formula	symmetry	case	functional	true stress in tension at 15% strain [GPa]	true stress in tension at 17.5% strain [GPa]	true stress in tension at 18.8% strain [GPa]
InP (indium(III) phosphide)	F-43m	ordered alloy with Cd substituting for 1 of 8 In atoms, neutral In7CdP8 cell of symmetry F-43m, in tension along [111], other stresses relaxed	DFT (PBEsol)	11.9	12.6	12.6